Computed values

## [VO(C₂O₄)(H₂O)₃](aq), distorted octahedral, doublet, ligand bound by 2 carboxyl O; ligand, in any protonation state: oxalate
B3LYP-D4/C-PCM with no outer waters results
harmonic wavenumber of the highest-frequency mode: 3833 1/cm

## the reactant complex of the gas-phase protolysis Mo((CH3)3CN)2(N(CH3)2)2 + CH3CH(CH3)OH → Mo(CH3CH(CH3)O)((CH3)3CN)2(N(CH3)2) + HN(CH3)2, singlet
r²SCAN-D4//ωB97X-D3(BJ) results
remark: not checked against measurements
ΔH(298 K) relative to separated reactants: -32.6 kJ mol⁻¹

## α-cristobalite SiO2(101) with 4.9 single silanols per nm², reaction OH* + phenol → OPh* + H2O (surface group's replacement), 1.63 nm² cell
HSE06-D3(BJ)//r²SCAN+rVV10 results
theoretical thin-slab band gap including surface states before the reaction: 7.75 eV
pre-reaction HOMO level of the slab relative to E_vac: -9.19 eV
energy of the slab's lowest unoccupied state relative to the vacuum level before reaction: -1.44 eV
theoretical HOMO–LUMO gap of the thin slab at the TS (including surface states): 5.31 eV
theoretical thin-slab E_g including surface states after reaction and desorption of any gaseous byproduct: 5.52 eV
ε_HOMO of the product slab relative to the vacuum level after removal of any volatile product: -6.71 eV

## Ti₃AlC(001)/m-HfO₂(001)/Ti₃AlC(001) stack, interstitial F (4.1 Å into the electrode from the electrode's outer plane; nearest its centre are F at 0.0 Å, Al at 1.9 Å and Ti at 2.1 Å) in a stack
PBEsol on r²SCAN geometries results
remark: atoms' shifts narrowly missed their lab check; one small model of the interface; the stack's own moments are left out
change in initial-state Al 2p binding energy caused by the defect at one atom 1.9 Å from its centre: 0.76 eV
change in Ti 2p binding energy on introducing the defect (initial-state model, 3-atom average at 2.1 Å from the defect centre): 0.25 eV
change in initial-state Ti 2p binding energy caused by the defect at one atom 2.2 Å from its centre: 0.24 eV
change in initial-state Al 2p binding energy caused by the defect at one atom 2.7 Å from its centre: 0.09 eV
change in initial-state C 1s binding energy caused by the defect at one atom 2.9 Å from its centre: 0.04 eV
change in C 1s binding energy on introducing the defect (initial-state model, 3-atom average at 3.0 Å from the defect centre): 0.06 eV

## Al₂O₃/GaN(0001) stack, N atom (bonded to 1 H at 1.01 Å and 3 Ga at 1.94 to 2.02 Å; bonded to the added H; 1.5 Å into the GaN from the interface at the Ga face (0001) of GaN) at interstitial H (charge +1; 1.3 Å into the GaN from the interface at the Ga face (0001) of GaN) in a stack
PBEsol ΔSCF on HSE06 geometries results
remark: atoms' shifts narrowly missed their lab check; one small model of the interface; the glass has partly ordered
shift in the nitrogen 1s core-electron binding energy from its mean inside the pristine GaN: 1.18 eV
N 1s binding energy shift due to initial-state effects, relative to the line averaged over the GaN interior before the defect is introduced: 0.77 eV
final-state contribution to the N 1s binding-energy shift relative to the mean line inside defect-free GaN: 0.41 eV

## the gas-phase reaction IrBr3 + NH3 → IrBr2(NH2) + HBr
transition-state theory on CCSD(T)//PBE0-D3(BJ) results
remark: not checked against measurements; a ground state's spin is unsure; the program warned about an electronic state; the products need a change of spin; the barrier from the reactants' complex may be much higher
common logarithm of the pseudo-unimolecular rate constant in s⁻¹ at 200 °C with the co-reactant at 100 Pa: -0.6
common logarithm of the pseudo-unimolecular rate constant in s⁻¹ at 300 °C with the co-reactant at 100 Pa: 0.1
common logarithm of the pseudo-unimolecular rate constant in s⁻¹ at 400 °C with the co-reactant at 100 Pa: 0.5

## C [Fd3̄m], substitutional tungsten atom, charge +1, spin 1/2, about D2d symmetry, nucleus: W with 12 C at 1.86 to 2.60 Å, part of the defect and with the most spin
r²SCAN on HSE06 geometries results
remark: transition-metal guests' couplings missed their lab check; the orbital term is left out, and may be large; the isotropic part lacks core polarization; in a test radical the isotropic part was over 25% off the all-electron value
anisotropic ¹⁸³W hyperfine coupling constant b (A∥ = a + 2b): -22.4 MHz

## N on Si's site near the interface of pseudomorphic Si0.75Ge0.25 on Si(001), 7.9 Å into the Si0.75Ge0.25 from interface 1, at a site bonded to 1 Ge + 3 Si, Fermi level at the VBM of Si0.75Ge0.25, against N2 molecules and Si
DFT-r2SCAN results
remark: one site in one model; not checked against measurements
E_f (q = +1): 1.47 eV
E_f (q = 0): 1.36 eV
E_f (q = -1): 1.71 eV

## formation of SiH₃SiHSiH₃* and H* from Si₃H₈* on the Ni/Si-terminated NiSi(111) slab with CH₂CHCH₂ preadsorbed at a surface density of 1.7 nm⁻², slab cell with a surface area of 1.16 nm²
harmonic transition-state theory on RPBE//rev-vdW-DF2 results
remark: getting through the layer probably has a higher barrier; the reactant is unbound in this method, so this means little
decadic logarithm of the forward rate coefficient in s⁻¹ at 200 °C: 8.9
decadic logarithm of the forward rate coefficient in s⁻¹ at 300 °C: 9.4
decadic logarithm of the forward rate coefficient in s⁻¹ at 400 °C: 9.7

## elementary step N₂O* → NO* + N* on Mo(110) precovered with 2.3 cyclopentadienyl groups per nm², slab cell with a surface area of 1.75 nm²
RPBE//rev-vdW-DF2 results
remark: the clean surface's cell may differ in width; the clean surface's value is doubtful
ΔΔE_TS (covered − clean, each vs. gas phase): -0.08 eV

## Al(CH₃)₃Cl* + Rh(CO)₂* → Al(CH₃)₂Cl* + Rh(CH₃)(CO)₂* on Rh(100)
rev-vdW-DF2 results
remark: this method missed its lab check; the path may rise further; a lower minimum lies just before the saddle; only an estimate, as no saddle converged; further bonds break past the saddle
E_TS − E_IS, with the reactants adsorbed separately as the initial state: 0.32 eV

## Pca2₁ ZrO₂ with La on 6.25% and Nb on 6.25% of the cation sites, lattice-matched to the polar phase's (001) plane under +2% biaxial strain, own minimum-energy orientation, cation disorder from a single Zr₂₈La₂Nb₂O₆₄ SQS
DFT-r2SCAN results
remark: not checked against measurements
theoretical energy band gap (counting any defect levels): 3.66 eV